## wurtzite AlN with Mg on 8.33% of the cation sites and Sn on 8.33% of the cation sites, stress-free, one quasi-random Al40Mg4Sn4N48 cell, single domain
r2SCAN+rVV10 results
remark: this method missed its lab check
piezoelectric modulus d33: 6.6 pm/V
piezoelectric modulus d31: -2.7 pm/V
piezoelectric modulus d15: -3.3 pm/V
d33,f of a substrate-clamped film along the c axis: 4.87 pm/V

## wurtzite GaN alloyed with Zn and Ge at 16.7% and 16.7% of the cation sites, respectively, σ = 0, monodomain, single SQS configuration, Ga₃₂Zn₈Ge₈N₄₈
DFT-LDA results
remark: the same calculation in r2SCAN+rVV10 missed its lab check
piezoelectric modulus d33: 2.7 pm/V
piezoelectric modulus d31: -1.5 pm/V
piezoelectric modulus d15: -3.4 pm/V
d33,f of a substrate-clamped film along the c axis: 1.93 pm/V

## bismuth-doped Hf₀.₅Zr₀.₅O₂ in the polar Pca2_1 phase, Bi on 12.5% of cation sites with compensating V_O on 3.12% of O sites, zero external stress, one Hf₁₄Zr₁₄Bi₄O₆₂ SQS supercell, one domain, index 1 for the long axis and 3 for the polar axis, pointing along P relative to fluorite
HSE06 hybrid DFT results
remark: not checked against measurements
piezoelectric modulus d33: -2.5 pm/V
piezoelectric modulus d31: -7.7 pm/V
piezoelectric modulus d32: -2.0 pm/V
piezoelectric modulus d15: -10.4 pm/V
piezoelectric modulus d24: 6.2 pm/V
d33,f of a substrate-clamped film along the c axis: -4.79 pm/V

## wurtzite Al₀.₆₇Sc₀.₃₃N alloyed with Zn and Si at 8.33% and 8.33% of the cation sites, respectively, σ = 0, monodomain, single SQS configuration, Al₂₄Sc₁₆Si₄Zn₄N₄₈
r2SCAN meta-GGA results
remark: the same calculation in r2SCAN+rVV10 missed its lab check
piezoelectric modulus d33: 20.0 pm/V
piezoelectric modulus d31: -7.3 pm/V
piezoelectric modulus d15: -2.8 pm/V
d33,f of a substrate-clamped film along the c axis: 11.15 pm/V

## gadolinium-doped Hf₀.₅Zr₀.₅O₂ in the polar Pca2_1 phase, Gd on 12.5% of cation sites with compensating V_O on 3.12% of O sites, zero external stress, one Hf₁₄Zr₁₄Gd₄O₆₂ SQS supercell, one domain, index 1 for the long axis and 3 for the polar axis, pointing along P relative to fluorite
r2SCAN meta-GGA results
remark: not checked against measurements
piezoelectric modulus d33: -0.8 pm/V
piezoelectric modulus d31: 1.0 pm/V
piezoelectric modulus d32: -3.1 pm/V
piezoelectric modulus d15: 2.9 pm/V
piezoelectric modulus d24: 9.5 pm/V
d33,f of a substrate-clamped film along the c axis: -1.60 pm/V

## wurtzite GaN with Ca on 25% of the cation sites and Zr on 25% of the cation sites, stress-free, one quasi-random Ga24Ca12Zr12N48 cell, single domain
DFT (PBEsol) results
remark: the same calculation in r2SCAN+rVV10 missed its lab check
piezoelectric modulus d33: 36.2 pm/V
piezoelectric modulus d31: -13.4 pm/V
piezoelectric modulus d15: -4.5 pm/V
d33,f of a substrate-clamped film along the c axis: 15.89 pm/V

## bismuth-doped ZrO₂ in the polar Pca2_1 phase, Bi on 6.25% of cation sites with compensating V_O on 1.56% of O sites, zero external stress, one Zr₃₀Bi₂O₆₃ SQS supercell, one domain, index 1 for the long axis and 3 for the polar axis, pointing along P relative to fluorite
DFT-LDA results
remark: not checked against measurements
piezoelectric modulus d33: -3.2 pm/V
piezoelectric modulus d31: -1.1 pm/V
piezoelectric modulus d32: -3.3 pm/V
piezoelectric modulus d15: -2.5 pm/V
piezoelectric modulus d24: 9.1 pm/V
d33,f of a substrate-clamped film along the c axis: -4.72 pm/V

## wz-Ga₀.₇₅Sc₀.₂₅N with a cation-site La concentration of 4.17%, σ = 0, monodomain, single SQS configuration, Ga₃₄Sc₁₂La₂N₄₈
HSE06 hybrid DFT results
remark: the same calculation in r2SCAN+rVV10 missed its lab check
piezoelectric modulus d33: 9.9 pm/V
piezoelectric modulus d31: -3.9 pm/V
piezoelectric modulus d15: -3.9 pm/V
d33,f of a substrate-clamped film along the c axis: 6.29 pm/V

## Al,Sc-codoped polar orthorhombic (Pca2_1) Hf₀.₅Zr₀.₅O₂ with Al on 6.25% and Sc on 6.25% of the cation sites and compensating vacancies on 3.12% of the O sites, zero external stress, one Hf₁₄Zr₁₄Al₂Sc₂O₆₂ SQS supercell, one domain, index 1 for the long axis and 3 for the polar axis, pointing along P relative to fluorite
r2SCAN meta-GGA results
remark: not checked against measurements; a more distorted form of the stress-free polar phase is lower; uncertain, as one strain is very soft
piezoelectric modulus d33: -3.1 pm/V
piezoelectric modulus d31: -4.5 pm/V
piezoelectric modulus d32: -4.2 pm/V
piezoelectric modulus d15: -6.8 pm/V
piezoelectric modulus d24: 17.3 pm/V

## wurtzite Ga0.75Sc0.25N with Al on 50% of the cation sites, stress-free, one quasi-random Al24Sc12Ga12N48 cell, single domain
DFT (PBEsol) results
remark: the same calculation in r2SCAN+rVV10 missed its lab check
piezoelectric modulus d33: 14.1 pm/V
piezoelectric modulus d31: -5.4 pm/V
piezoelectric modulus d15: -3.2 pm/V
d33,f of a substrate-clamped film along the c axis: 8.60 pm/V

## wurtzite ZnO alloyed with Na and Ga at 4.17% and 4.17% of the cation sites, respectively, σ = 0, monodomain, single SQS configuration, Zn₄₄Na₂Ga₂O₄₈
r2SCAN meta-GGA results
remark: the same calculation in r2SCAN+rVV10 missed its lab check
piezoelectric modulus d33: 11.9 pm/V
piezoelectric modulus d31: -5.8 pm/V
piezoelectric modulus d15: -12.8 pm/V
d33,f of a substrate-clamped film along the c axis: 5.93 pm/V

## wurtzite Al₀.₇₅Sc₀.₂₅N:Si with 12.5% cation-site substitution and 4.17% of cation sites vacant for charge compensation, σ = 0, monodomain, single SQS configuration, Al₂₈Sc₁₂Si₆N₄₈
r2SCAN+rVV10 results
remark: this method missed its lab check
piezoelectric modulus d33: 13.2 pm/V
piezoelectric modulus d31: -4.6 pm/V
piezoelectric modulus d15: -2.2 pm/V
d33,f of a substrate-clamped film along the c axis: 9.00 pm/V

## wurtzite AlN alloyed with Ca and V at 4.17% and 2.08% of the cation sites, respectively, σ = 0, monodomain, single SQS configuration, Al₄₅Ca₂VN₄₈
r2SCAN meta-GGA results
remark: the same calculation in r2SCAN+rVV10 missed its lab check
piezoelectric modulus d33: 5.9 pm/V
piezoelectric modulus d31: -2.4 pm/V
piezoelectric modulus d15: -2.6 pm/V
d33,f of a substrate-clamped film along the c axis: 4.34 pm/V

## wurtzite AlN alloyed with Be and Ti at 8.33% and 8.33% of the cation sites, respectively, σ = 0, monodomain, single SQS configuration, Al₄₀Be₄Ti₄N₄₈
DFT-LDA results
remark: the same calculation in r2SCAN+rVV10 missed its lab check
piezoelectric modulus d33: 8.8 pm/V
piezoelectric modulus d31: -3.3 pm/V
piezoelectric modulus d15: -2.5 pm/V
d33,f of a substrate-clamped film along the c axis: 6.25 pm/V

## wurtzite Al₀.₆₇Sc₀.₃₃N carrying Zn on the cation sublattice at 2.08% site occupancy and O on the anion sublattice at 2.08% site occupancy, σ = 0, monodomain, single SQS configuration, Al₃₁Sc₁₆ZnN₄₇O
r2SCAN+rVV10 results
remark: this method missed its lab check
piezoelectric modulus d33: 27.3 pm/V
piezoelectric modulus d31: -9.6 pm/V
piezoelectric modulus d15: -2.6 pm/V
d33,f of a substrate-clamped film along the c axis: 14.21 pm/V

## polar orthorhombic (Pca21) HfO2 with Sn on 25% of the cation sites, stress-free, one quasi-random Hf24Sn8O64 cell, single domain, axis 1 the long one and 3 along the polarization as counted from fluorite
DFT-LDA results
remark: not checked against measurements
piezoelectric modulus d33: -3.9 pm/V
piezoelectric modulus d31: -7.9 pm/V
piezoelectric modulus d32: -0.6 pm/V
piezoelectric modulus d15: -5.5 pm/V
piezoelectric modulus d24: 4.1 pm/V
d33,f of a substrate-clamped film along the c axis: -5.67 pm/V